Computed values

formula, symmetry, system, theory, surface energy [J/m²]
ScTi9N9, P-1, (-121) surface, r²SCAN, 1.56